Computed values

| Crystal | Case | Theory | Remark | ¹¹⁵In nuclear quadrupole coupling constant (C_Q) [MHz] | Electric field gradient asymmetry parameter |
|---|---|---|---|---|---|
| InGaZnO₄ quenched into the amorphous state at 3 K ps⁻¹ | In atom (bonded to 5 O; to 6 O without the defect; 3.77 Å from the defect) at an O vacancy holding two H (charge +2; as one H on metal and a hydroxyl; the missing O was bonded to 2 In, 1 Ga and 1 Zn; nearest metals Ga at 1.9 Å, Zn at 2.1 Å, In at 2.3 Å, In at 2.5 Å and Zn at 3.3 Å) | r2SCAN | such values missed their lab check, which had only other elements; a learned potential made the glass | 308 | 0.03 |